First-principles data

According to r2SCAN, LiHSe (lithium hydrogen selenide) (space group R3m) (remark: doubtful: it relaxed to a cell whose proportions differ from the given one's by over 8%) has a mean atomic volume of 18.7 Å³ per atom.